DFT results

| crystal | symmetry | case | method | remark | γ_surf [J m⁻²] | observed |
|---|---|---|---|---|---|---|
| Pt₃Cu(110) surface | Pmmm, #47 | 9.0 Å film | MEAM (force field) | - | 1.65 | - |
| ordered ZrSi₁.₅Ge₀.₅(100) surface | C2, #5 | 9.0 Å film | PET-OMat-S (machine-learned potential) | - | 1.50 | - |
| full-Heusler Ni₂MnSn(110) surface | - | 4.2 Å film | r²SCAN+rVV10 | doubtful: it includes the strain energy of another functional's geometry | 1.55 | - |
| CoCuSn₂(112̄0) surface | P3̄m1, #164 | 6.0 Å film | GGA-PBEsol | - | 1.31 | - |
| InAlAsBi(112̄0) surface | R3m, #160 | 6.7 Å film | r²SCAN | - | 0.53 | - |
| karrooite (magnesium dititanate) | - | (001)-oriented surface, 10.0 Å film | rigid-ion Morse (force field) | - | 1.41 | - |
| ordered Zr₀.₅Ti₀.₅S₂(010) surface | P2₁/m, #11 | 3.7 Å film | GGA-PBEsol | - | 0.37 | - |
| chalcopyrite AGS(110) surface | - | 4.0 Å film | PET-OMat-S (machine-learned potential) | - | 0.28 | - |
| ZrTi₂N₃(101̄0) surface | P3̄m1, #164 | 5.3 Å film | GGA-PBE | doubtful: it includes the strain energy of another functional's geometry | 2.68 | - |
| WTiSi₂(010) surface | P6̄m2, #187 | 4.5 Å film | LDA | doubtful: it includes the strain energy of another functional's geometry | 2.46 | - |
| WGeSi | I4mm | (110) surface, 7.0 Å film | revPBE | doubtful: it includes the strain energy of another functional's geometry | 1.83 | - |
| In₅AlN₆(101̄0) surface | P31m, #157 | 5.2 Å film | GGA-PBEsol | - | 1.57 | - |
| PdAu(112̄0) surface | R3̄m, #166 | 10.1 Å film | SevenNet-l3i5 (machine-learned potential) | - | 1.31 | - |
| MnP-type chromium monophosphide(010) surface | Pnma, #62 | 4.5 Å film | MACE-MPA-0 (machine-learned potential) | - | 1.91 | - |
| ordered Cd₀.₅Zn₀.₅Se(112̄0) surface | P3m1, #156 | 8.3 Å film | LDA | - | 0.38 | - |
| HfZr₂Ti₃N₆(100) surface | C2/m, #12 | 9.3 Å film | optB88-vdW | doubtful: it includes the strain energy of another functional's geometry | 2.85 | - |
| ordered CdS₀.₅Se₀.₅(110) surface | P4/mmm, #123 | 13.8 Å film | GGA-PBEsol | - | 0.32 | - |
| NbVN₂(112̄0) surface | P3m1, #156 | 6.1 Å film | MACE-MPA-0 (machine-learned potential) | - | 1.29 | - |
| TiNbSi4 | Amm2 | (010) surface, 5.3 Å film | MACE-MPA-0 (machine-learned potential) | - | 2.07 | - |
| B2 iron rhodium(110) surface | - | 12.6 Å film | WC | doubtful: it includes the strain energy of another functional's geometry | 2.22 | - |
| GeNiSi | F-43m | (110) surface, 5.9 Å film | GGA-PBEsol | doubtful: it includes the strain energy of another functional's geometry | 1.25 | - |
| HfZrC2 | R-3m | (10-10) surface, 5.7 Å film | GGA-PBE | doubtful: it includes the strain energy of another functional's geometry | 3.77 | - |
| Y₃Ag₂(100) surface | P4/mbm, #127 | 12.5 Å film | GGA-PBE | - | 0.96 | - |
| NiSnAs2 | R3m | (11-20) surface, 8.0 Å film | LDA | doubtful: it includes the strain energy of another functional's geometry | 0.41 | - |
| TiZrCN(110) surface | P4/mmm, #123 | 6.7 Å film | SevenNet-0 (machine-learned potential) | - | 1.32 | - |
| half-Heusler ZrPdSn(110) surface | - | 11.2 Å film | GGA-PBEsol | - | 1.92 | - |
| B2 CoTi(110) surface | Pm3̄m, #221 | 4.2 Å film | GGA-PBE | - | 1.78 | - |
| RbGdSe2 | R-3m | (11-20) surface, 4.2 Å film | GGA-PBEsol | - | 0.45 | - |
| Cd3Se2Te | P3m1 | (11-20) surface, 8.8 Å film | GGA-PBEsol | - | 0.28 | - |
| HgZn₄Se₄Te(100) surface | Imm2, #44 | 6.3 Å film | r²SCAN+D4 | doubtful: it includes the strain energy of another functional's geometry | 0.45 | - |
| ScAuGe | P4/nmm | (100) surface, 7.1 Å film | GGA-PBEsol | doubtful: it includes the strain energy of another functional's geometry | 1.02 | - |
| stishovite (silicon dioxide) | - | (100)-oriented surface, 16.9 Å film | MACE-MPA-0 (machine-learned potential) | - | 0.96 | SiO2 (phase not stated): mean surface energy 0.287 J/m² (surface free energy in vacuo) |